Calculated properties

| Formula | Space group | System | Theory | Theoretical maximum gap around the Fermi energy [eV] | Theoretical E_gap (HOMO-LUMO) [eV] |
|---|---|---|---|---|---|
| K3B6O10Br | R3m | - | PBEsol | 5.202 | 5.202 |
| Sn4PtS9Se | P3m1 | neutral Sn-on-S antisite (site 5 of 9), 45-atom cell | HISS | 0.520 | 0.520 |